Calculated properties

When a metal with a share of the trapped electrons at interstitial H (charge -1; with two electrons trapped on metals) in amorphous InGaZnO4 of low density (4.75 g/cm³) is calculated with r²SCAN ΔSCF (remark: not checked against measurements; a learned potential made the glass; some sites may ionize in a larger cell; some sites aren't minima in HSE06; most sites include a lasting rearrangement of the glass; most sites are probably less stable than at charge +1), the site-to-site variation (1σ) in the Ga 2p core-level shift across the 6 sites where the atom in question is Ga is 0.23 eV.